r2SCAN gives Zr3CrAl3Si2 in P-62m a density of states within about 0.2 eV of the Fermi level of 0.524 states/eV per atom, a spin polarisation near the Fermi level of -10.04 %, a shear modulus (Hill average) of 78.31 GPa, a Young's modulus (Hill average) of 195.4 GPa, an elastic constant C11 of 215.9 GPa and an elastic constant C12 of 81.28 GPa.

LAK predicts that Fe6InTa in P4/mmm, tetragonal has a density of states within about 0.2 eV of the Fermi level of 0.655 states/eV per atom, a spin polarisation near the Fermi level of -14.37 % and a largest spin moment on one atom of 2.749 μB.

AM05 gives SnTe4Y4 in C2/m, monoclinic (+1.5% biaxial strain in the (100) plane) a density of states within about 0.2 eV of the Fermi level of 0.110 states/eV per atom.

r²SCAN+rVV10 gives GeZr5 in P-62m, hexagonal a density of states within about 0.2 eV of the Fermi level of 0.893 states/eV per atom.

HSE03 predicts that Al4CoNi2Pt in P4mm, tetragonal has a density of states within about 0.2 eV of the Fermi level of 0.311 states/eV per atom, a spin polarisation near the Fermi level of -8.95 % and a largest spin moment on one atom of 1.347 μB.

HISS gives Ta2Se3 in P21/m (+1.5% biaxial strain in the (100) plane, other dimensions held) a density of states within about 0.2 eV of the Fermi level of 0.236 states/eV per atom, an energy relative to the unstrained cell of 6.462 meV/atom and a mean in-plane stress, positive in tension of 3.282 GPa.

vdW-DF-cx predicts that BaTiSe3 in P63/mmc (-2% uniaxial strain along [0001]) (remark: doubtful) has a density of states within about 0.2 eV of the Fermi level of 0.405 states/eV per atom.

HISS predicts that Pt7Al in Fm-3m has a density of states within about 0.2 eV of the Fermi level of 0.994 states/eV per atom.

PBEsol predicts that As2NNi2Sr2 in C2/m, monoclinic (-1% uniaxial strain along [001]) has a density of states within about 0.2 eV of the Fermi level of 0.584 states/eV per atom, an energy relative to the unstrained cell of 0.574 meV/atom and a uniaxial stress, positive in tension of -1.067 GPa.

PBEsol predicts that Ag3AuBa3In2 in Cm, monoclinic (-0.5% biaxial strain in the (100) plane) has a density of states within about 0.2 eV of the Fermi level of 0.667 states/eV per atom, an energy relative to the unstrained cell of 0.350 meV/atom and a mean in-plane stress, positive in tension of -0.334 GPa.

LDA gives FeRu5Si4 in P4/mmm (remark: not the ground state; doubtful) a density of states within about 0.2 eV of the Fermi level of 0.475 states/eV per atom.

HSE06 gives ordered W1.5Mo1.5Ni in P4mm, tetragonal a density of states within about 0.2 eV of the Fermi level of 0.629 states/eV per atom.